First-principles data

- α-aluminum(III) oxide, ruthenium at an interstitial site, total magnetization (μB): 1 for q = +1, 2 for q = 0: HSE06 + one-dimensional multiphonon theory (remark: the spin is unsure; from an extrapolated curve; near or past the s-wave limit, so it only shows fast capture; such values missed their lab check badly, and real capture can be far faster) electron capture cross section by direct multiphonon emission at 300 K for the defect in charge state +1 1.7e-13 cm², electron capture cross section by direct multiphonon emission at 150 K for the defect in charge state +1 3.4e-13 cm², electron capture cross section by direct multiphonon emission at 450 K for the defect in charge state +1 1.1e-13 cm², direct multiphonon rate coefficient for electron capture at T = 300 K into the defect with initial charge q = +1 3.2e-06 cm³/s, activation energy of the electron capture cross-section near 300 K, charge state +1 -0.03 eV
- β-Si3N4 (P63/m), Bi on Si's site, net spin 1 μB at charge 0 and 0 μB at charge -1, in a metastable form at charge 0: HISS + one-dimensional multiphonon theory with HSE06 coupling (remark: it has rearranged away from the named sites; one charge is never the lowest (negative U); other routes probably dominate; near or past the s-wave limit, so it only shows fast capture; such values missed their lab check badly, and real capture can be far faster) direct non-radiative multiphonon capture cross-section for holes at 300 K, defect initially in charge state -1 1.6e-16 cm²
- gallium mononitride, platinum incorporated on the gallium sublattice, total magnetization (μB): 2 for q = +1, 3 for q = 0: DD-r²SCAN + one-dimensional multiphonon theory with HSE06 coupling (remark: from an extrapolated curve; such values missed their lab check badly, and real capture can be far faster) direct non-radiative multiphonon capture cross-section for holes at 300 K, defect initially in charge state 0 2.2e-18 cm²
- monoclinic HfO2 (P21/c), interstitial N, net spin 1 μB at charge 0 and 0 μB at charge -1: DD-r²SCAN + one-dimensional multiphonon theory with HSE06 coupling (remark: the host also self-traps holes; other routes probably dominate; near or past the s-wave limit, so it only shows fast capture; depends on where the coupling is taken; such values missed their lab check badly, and real capture can be far faster) direct non-radiative multiphonon capture cross-section for holes at 300 K, defect initially in charge state -1 2.4e-18 cm²
- m-zirconium(IV) oxide, mercury incorporated on the zirconium sublattice, total magnetization (μB): 0 for q = +2, 1 for q = +1: r²SCAN + one-dimensional multiphonon theory with HSE06 coupling (remark: the host also self-traps holes; such values missed their lab check badly, and real capture can be far faster) direct non-radiative multiphonon capture cross-section for holes at 300 K, defect initially in charge state +1 4.8e-20 cm²
- monoclinic gallium sesquioxide, copper incorporated on the gallium sublattice, Ga site, CN = 6 (O), d_avg = 2.00 Å, M = 2 μB (q = 0), 1 μB (q = -1): HISS + one-dimensional multiphonon theory with HSE06 coupling (remark: the host also self-traps holes; other routes probably dominate; such values missed their lab check badly, and real capture can be far faster) direct non-radiative multiphonon capture cross-section for holes at 300 K, defect initially in charge state -1 6.2e-18 cm²
- 4H-carborundum (P6_3mc), magnesium incorporated on the silicon sublattice, k configuration on the Si sublattice, M(q = -1) = 1 μ_B, M(q = -2) = 0 μ_B: DD-r²SCAN + one-dimensional multiphonon theory with HSE06 coupling (remark: from an extrapolated curve; other routes probably dominate; such values missed their lab check badly, and real capture can be far faster) direct non-radiative multiphonon capture cross-section for holes at 300 K, defect initially in charge state -2 8.7e-17 cm²
- indium gallium zinc oxide (P2/m), missing indium atom, ordered-cation cell, In site, coordination number 6 (O), d_avg = 2.19 Å, M = 2 μB (q = -1), M = 1 μB (q = -2): DD-r²SCAN + one-dimensional multiphonon theory with HSE06 coupling (remark: one charge is never the lowest (negative U); from an extrapolated curve; near or past the s-wave limit, so it only shows fast capture; such values missed their lab check badly, and real capture can be far faster) direct non-radiative multiphonon capture cross-section for holes at 300 K, defect initially in charge state -2 2.1e-15 cm²
- alpha-quartz silicon(IV) oxide (P3_221), tin incorporated on the silicon sublattice neighboring a missing oxygen atom, total magnetization (μB): 1 for q = +1, 0 for q = 0: HSE06 + one-dimensional multiphonon theory (remark: one charge is never the lowest (negative U); one vibration describes it poorly; near or past the s-wave limit, so it only shows fast capture; such values missed their lab check badly, and real capture can be far faster) direct non-radiative multiphonon capture cross-section for holes at 300 K, defect initially in charge state 0 3.9e-14 cm², direct non-radiative multiphonon capture cross-section for holes at 150 K, defect initially in charge state 0 5.7e-14 cm², direct non-radiative multiphonon capture cross-section for holes at 450 K, defect initially in charge state 0 3e-14 cm², direct multiphonon rate coefficient for hole capture at T = 300 K into the defect with initial charge q = 0 2.2e-07 cm³/s, activation energy of the hole capture cross section near 300 K for charge state 0 -0.02 eV
- diamond cubic Si (Fd-3m), interstitial N, net spin 1 μB at charge 0 and 0 μB at charge -1, in a metastable form at charge -1: r²SCAN + one-dimensional multiphonon theory with HSE06 coupling (remark: one charge would lose its carrier to a band; such values missed their lab check badly, and real capture can be far faster) electron capture cross section by direct multiphonon emission at 300 K for the defect in charge state 0 2.5e-15 cm²
- aluminium nitride, germanium incorporated on the aluminum sublattice, total magnetization (μB): 1 for q = 0, 0 for q = -1: HSE06 + one-dimensional multiphonon theory (remark: one charge is never the lowest (negative U); one vibration describes it poorly; near or past the s-wave limit, so it only shows fast capture; depends on where the coupling is taken; such values missed their lab check badly, and real capture can be far faster) electron capture cross section by direct multiphonon emission at 300 K for the defect in charge state 0 3.5e-14 cm², electron capture cross section by direct multiphonon emission at 150 K for the defect in charge state 0 3.1e-14 cm², electron capture cross section by direct multiphonon emission at 450 K for the defect in charge state 0 3.8e-14 cm², direct multiphonon rate coefficient for electron capture at T = 300 K into the defect with initial charge q = 0 7.4e-07 cm³/s, activation energy of the electron capture cross-section near 300 K, charge state 0 0.01 eV